Formula & Symmetry & System & Theory & Remark & Result \\
\hline
In5N3As2 & R-3m & - & r2SCAN & - & atomic volume 16 Å³/atom \\
Cs5H4Br & C2/m & - & HSE06 & - & computed maximum gap around the Fermi energy 3.871 eV; computed energy separation between the highest filled and lowest empty states 3.871 eV \\
Y6P5As & C2/m & (010) facet, 17.9 Å thin film & PBEsol & - & near-Fermi-level density of states (DOS, window half-width ≈ 0.2 eV) 0.186 states/eV per atom \\
In3AsS2 & Immm & - & PET-MAD-S 1.6 (machine-learned potential) & - & lowest zone-centre optic mode frequency (negative when imaginary) 34.14 1/cm \\
Bi3Sc8AsTe4 & R-3m & - & vdW-DF & - & near-Fermi-level density of states (DOS, window half-width ≈ 0.4 eV) 0.586 states/eV per atom \\
ZnSnS2 & P6_3mc & 2D sheet, 2 ML & MS0 & - & computed bandgap 0.0 eV \\
Ni2WTiHf2Si6 & Cm & - & LDA & - & near-Fermi-level density of states (DOS, window half-width ≈ 0.4 eV) 0.565 states/eV per atom \\
InRh2Ta2 & - & (001) surface slab, ~8 Å thick, indexed on the ordered crystal's axes, outermost Ta replaced by Mo & MS-PBEl & - & vacuum work function 4.2 eV \\
Ga2AsSb & Cm & Pb substituting for Ga (site 4 of 8), 1 in 24 & r2SCAN & doubtful & ΔE_sub 1.5 eV \\
FeSc3C3 & Cmcm & Os dopant on a Fe site (OsFe), 1/4 substitution & r2SCAN & - & near-Fermi-level density of states (DOS, window half-width ≈ 0.4 eV) 0.451 states/eV per atom; spin polarisation of the electronic states near the Fermi level 0.78 %; net spin magnetization integrated over the cell 3.275 μB; maximum site-projected spin moment 1.536 μB \\
Cu4FeS4 & I-42m & neutral Cu on the S site (CuS), supercell of 36 atoms & r2SCAN & - & near-Fermi-level density of states (DOS, window half-width ≈ 0.4 eV) 0.316 states/eV per atom; spin polarisation of the electronic states near the Fermi level 53.86 %; net spin magnetization integrated over the cell 17 μB; maximum site-projected spin moment 3.297 μB \\
LaMg8 & I4/mmm & - & LDA & doubtful: it includes the strain energy of another functional's geometry & formation energy from the elements 0.0 eV/atom \\
CuBi2O4 & P4/ncc & Zn dopant on a Bi site (ZnBi), 1/8 substitution & r²SCAN+rVV10 & not the ground state & ΔE_sub 0.9 eV \\
VP4 & C2/m & (001) facet, 14.6 Å thin film & r2SCAN & - & average nearest-neighbor distance ⟨d_NN⟩ 2.202 Å; film thickness measured between the outermost atomic centers 13.15 Å; min. internuclear distance 2.075 Å \\
Ag4Hg2SeSI4 & Cm & - & r2SCAN & doubtful: two programs disagree under PBEsol & hole eff. mass (directional harmonic avg.) 1.835 m_e \\
LaMg6Ca & P-6m2 & neutral Mg on the La site (MgLa), vs. pure elements, 48 atoms/cell & PBEsol & - & formation enthalpy 0.5 eV \\
VTa3O10 & P1 & - & PBEsol & - & formation energy from the elements -2.7 eV/atom \\
HgAg2GeSe2Te2 & C2 & Cd dopant on a Hg site (CdHg), 1/4 substitution & r2SCAN & - & ΔE_sub -0.8 eV \\
Ni2B2ClF9 & P1 & middle pair & PBEsol+DMFT & not the ground state & largest long-lived d-shell local moment in the paramagnetic state 1.939 μB; max. instantaneous d moment 1.954 μB \\
W3NbS7Se & P3m1 & Sb dopant on a S site (SbS) (site 6 of 7), 1/21 substitution & GFN1-xTB (tight binding) & - & near-Fermi-level density of states (DOS, window half-width ≈ 0.4 eV) 0.480 states/eV per atom \\
Ga6In2Se7S & Cm & 2D sheet, 2 ML & HSE06+D3 & doubtful & E_vac − E_VBM 6.1 eV \\
Al3Cr & - & (0001) surface slab, with a thickness of about 9 Å & HSE06 & - & near-Fermi-level density of states (DOS, window half-width ≈ 0.2 eV) 0.341 states/eV per atom; spin polarisation of the electronic states near the Fermi level -37.98 %; maximum site-projected spin moment 3.625 μB \\
TaVAl & Imma & - & MS-B86bl & - & near-Fermi-level density of states (DOS, window half-width ≈ 0.4 eV) 0.794 states/eV per atom \\
Sc3Li5 & Cmmm & - & r2SCAN & - & formation energy from the elements 0.2 eV/atom \\
ordered Ta0.25Nb0.75S2 & Immm & - & MS1 & doubtful: it includes the strain energy of another functional's geometry & NbS2–TaS2 mixing energy (P42/mnm endmembers as reference) -2.633 meV per atom \\
thortveitite (Sc2Si2O7) & C2/m & Se dopant on a Si site (SeSi), 1/8 substitution & PBEsol & - & computed maximum gap around the Fermi energy 3.110 eV; computed energy separation between the highest filled and lowest empty states 3.110 eV \\
FeSi & Pm-3m & (110) facet, 9.7 Å thin film & LDA & - & surface energy per unit area 2.1 J m⁻² \\
rocksalt InP & Fm-3m & Pd dopant on an In site (PdIn), 1/16 substitution & optB86b-vdW & - & near-Fermi-level density of states (DOS, window half-width ≈ 0.4 eV) 0.468 states/eV per atom \\
Ga6Mg2Ba & Immm & (100) facet, 6.5 Å thin film & r²SCAN+SOC & - & near-Fermi-level density of states (DOS, window half-width ≈ 0.2 eV) 0.491 states/eV per atom \\
AgFr2F6 & Fm-3m & neutral missing Fr atom (VFr), vs. pure elements, 36 atoms/cell & HSE06 & doubtful: it includes the strain energy of another functional's geometry & formation enthalpy 5.3 eV \\
VTa2 & P4/mmm & - & N12 & - & atomic volume 16 Å³/atom \\
GaNiTlF6 & P312 & (11-20) facet, 10.4 Å thin film & SOGGA & - & conduction band minimum below the vacuum level 5.2 eV \\